Compound; Case; Theory; Length of the Ir–F bond that is cleaved in the reaction [angstrom]; Mayer bond index of the Ir-F bond that the reaction cleaves; Length of the H–O bond that is cleaved in the reaction [angstrom]; Mayer bond index of the H-O bond that the reaction cleaves; Ir–O separation for the bond created by the reaction [angstrom]; Mayer bond order of the Ir–O bond formed in the reaction
product complex of the gas-phase protolysis IrF₆ + CH₃C(O)OH → Ir(CH₃C(O)O)F₅ + HF; quartet state; ωB97X-D3(BJ); 3.75; 0.00; 2.82; 0.00; 2.05; 0.49